Calculated properties

With HSE06, we obtain for KMnBi (space group P4/nmm) a calculated lowest direct bandgap of 1.20 eV.
Calculations on Sc3AgAu2 (space group P4/mmm) with r2SCAN yield a maximum ρλ over the transport axes of 12.9 ×10⁻¹⁶ Ω m².
Calculations on Ba3AmTa2O9 (space group P-3m1) with r2SCAN yield an Am spin moment magnitude (with SOC) of 5.50 μ_B and a net spin magnetisation including spin-orbit coupling of 6.81 μB per formula unit.
With r²SCAN+rVV10, we obtain for Rb4La3NpSe8 (space group R-3m) an EFG tensor eigenvalue Vzz for La of 4.54 ×10²¹ V/m², a quadrupole asymmetry parameter for lanthanum of 0.15, a La quadrupolar coupling constant CQ (absolute value) of 22.6 MHz and a highest nuclear quadrupole resonance frequency of lanthanum of 4.84 MHz.